Compound & Theory & Average Bader volume of Ba [Å^3] & Average Bader volume of Ti [Å^3] & Average Bader volume of P [Å^3] & Average Bader volume of O [Å^3] \\
\hline
NZP-type BaTi4(PO4)6 & r2SCAN & 24.4 & 6.8 & 2.7 & 15.6 \\